Calculated properties

Crystal, Case, Theory, Remark, "Activation energy of diffusion for the defect in the +1 charge state, 100–400 °C [eV]", "log10 of the diffusion prefactor in cm²/s (charge +1, 100 to 400 °C)"
H at an interstitial site in amorphous In-Ge oxide (In:Ge = 5:1 at. ratio), "155-atom cell, configuration 1", HISS + transition-state theory with r2SCAN prefactors, "a learned potential made the glass; the activation energy is too high, to judge by measurements on In-Ga-Zn oxides", 0.83, -2.1
H at an interstitial site in amorphous Sn-Zn oxide (Sn:Zn = 1:2 at. ratio), "154-atom cell, configuration 3", HSE06 + transition-state theory with r2SCAN prefactors, "a learned potential made the glass; the activation energy is too high, to judge by measurements on In-Ga-Zn oxides", 1.17, -1.4